1. TlNbOF4 [C2, No. 5]: r2SCAN meta-GGA calculated E_g (direct) 4.509 eV
2. AsSeCl [C2/m, No. 12], nanosheet, layer count 1: HSE06+D3 calculated E_g (direct) 1.946 eV, hole eff. mass (directional harmonic avg.) 0.738 m₀